First-principles data

PBEsol+U predicts that cubic perovskite Cl<sub>3</sub>CsMn has a maximum local spin moment of 4.624 μB.